RPBE run on hcp Co, Sc_Co center finished: local moment on the solute = -0.3 μB, change in the total moment from the defect = -3.9 μB
PBEsol run on fcc Ni, Re_Ni center finished: local moment on the solute = -0.1 μB, change in the total moment from the defect = -4.8 μB